Nb2Ru3Al (P4/mmm) / PBEsol / lowest optical-branch frequency at the BZ center (negative for an imaginary mode): 94.63 cm⁻¹
RhCu2Al4 (Cmmm), neutral Cu-on-Rh antisite, 42-atom cell / mBEEF / electronic density of states near the Fermi level (within about 0.4 eV): 0.215 states/eV per atom
cubic MgS2 (Pa-3, #205), (001) face, film thickness 15.2 Å / r2SCAN / surface formation energy: 0.48 J/m^2
orthorhombic Ba3Al2GeSi (Imm2, #44) / LDA / electronic density of states near the Fermi level (within about 0.2 eV): 0.469 states/eV per atom
tetragonal Sc5Ru4In (P4/mmm, #123), (101) face, film thickness 9.4 Å / HSE06 / calculated E_g: 0.00 eV
1T-PtSe2, Pt-site Ru, 1-in-9 replacement / r2SCAN (remark: doubtful: it includes the strain energy of another functional's geometry) / substitution energy: 0.73 eV
monoclinic ScGeTe3 (P2_1/m, #11), two-dimensional structure, number of layers: 1 / HSE06 (remark: doubtful: it includes the strain energy of another functional's geometry) / formation energy: -0.68 eV per atom
cubic Zr6AuSn (Pm-3, #200), Sn-site In, 1-in-4 replacement / vdW-DF-cx (remark: doubtful: it includes the strain energy of another functional's geometry) / substitution energy: 0.69 eV
monoclinic Tl2ReCl2Br4 (C2/m, #12) / HSEsol (remark: not the ground state) / maximum site-projected spin moment: 2.590 μ_B
hexagonal VPd3 (P6_3/mmc, #194), (0001) face, film thickness 8.8 Å / HISS / calculated E_g: 0.00 eV
monoclinic YAu8Al2 (C2/m, #12), Y-site Zr, 1-in-4 replacement / N12 / electronic density of states near the Fermi level (within about 0.4 eV): 0.306 states/eV per atom
rhombohedral MgY2Ni9 (R3m, #160) / PBEsol / net magnetization: 0.13 μB per atom
rhombohedral LaYPS (R3m, #160), (11-20) face, film thickness 6.1 Å / r²SCAN+D3(BJ)+SOC / WF: 2.87 eV
orthorhombic Ba4Pt8As3P (C222, #21) / OFR2 / electronic density of states near the Fermi level (within about 0.4 eV): 0.388 states/eV per atom / enthalpy of mixing ΔH_mix from the I41/amd end members BaPt2P and BaPt2As: -3.756 meV/atom
orthorhombic YSc3Ge8 (C222, #21) / HISS / calculated E_g: 0.00 eV
La4CoCl5 (C2/m) / HSE06 / formation energy: -1.80 eV per atom
UCu2Si2 (I4/mmm), (100) surface, 5.8 Å film / LDA (remark: doubtful: the result may have an error that comes from the set-up or the analysis) / maximum site-projected spin moment: 2.159 μ_B
tetragonal Cu2ZnSnSe4 (I-42m, #121) / HSE06 (remark: doubtful) / calculated width of the largest electronic gap close to E_F: 0.630 eV [expt.: Cu2ZnSnSe4 (kesterite): band gap = 1.0 eV (direct)]
FeCuAs2O6 (R3) / EV93 (remark: doubtful: the cells may be in different spin or electronic states, so their differences needn't come from the stated change) / electronic density of states near the Fermi level (within about 0.4 eV): 0.326 states/eV per atom / near-E_F spin polarization: 12.97 % / maximum site-projected spin moment: 2.897 μ_B
Ta5Si3 (Fmmm), Sb substituting for Ta (4-fold site), 1 in 20 / PBEsol / electronic density of states near the Fermi level (within about 0.4 eV): 0.415 states/eV per atom
tetragonal LaIr4B4 (P4_2/n, #86), B-site P, 1-in-16 replacement / SG4 / electronic density of states near the Fermi level (within about 0.4 eV): 0.340 states/eV per atom
tetragonal Mg3Pt2Au (P4/mmm, #123), neutral Mg antisite on the Au site, supercell of 54 atoms / vdW-DF-cx / electronic density of states near the Fermi level (within about 0.4 eV): 0.253 states/eV per atom
CsAlSe2 (C2/c), (001) surface, 11.1 Å film / r2SCAN / surface formation energy: 0.46 J/m^2
NbPt4Pd2, thin film exposing the (110) face, film thickness ~11 Å, plane indexed on the ordered lattice, Au replacing the outermost Pd atoms / LDA / calculated E_g: 0.00 eV
monoclinic RuCo2Ni3Al6 (P2/m, #10) / PBEsol / net magnetization: 0.05 μB per atom
gamma′-TaCo3 / PBEsol+DMFT / max. long-lived d moment (PM state): 0.216 μ_B / largest instantaneous d-shell magnetic moment: 1.440 μ_B
Hf3Zr2C2N3 (C2/m), Bi substituting for Hf (next to 3 C and 3 N), 1 in 9 / PBEsol / electronic density of states near the Fermi level (within about 0.4 eV): 0.229 states/eV per atom
LaTa4O12 (Im-3m), Nb substituting for Ta, 1 in 8 / vdW-DF-C09 / electronic density of states near the Fermi level (within about 0.4 eV): 0.366 states/eV per atom
Bi2Sb2S3 (R-3m), Pb substituting for Sb, 1 in 8 / SCAN+rVV10 / calculated electronic gap between occupied and empty levels: 0.000 eV
Ag3Cu (P4/nmm), (100) surface, 5.7 Å film / PBEsol / WF: 4.40 eV
monoclinic P2Se (P2_1/m, #11), Se-site Sb, 1-in-8 replacement / rev-vdW-DF2 (remark: doubtful: the moment doesn't fit the electron count, so bands are partly filled on this k-mesh) / total magnetic moment per cell: 0.789 μ_B / maximum site-projected spin moment: 0.145 μ_B
Ti5MnIr6 (P2/m), V substituting for Ti (next to 8 Ir and 4 Ti), 1 in 10 / r2SCAN (remark: not the ground state) / substitution energy: 0.73 eV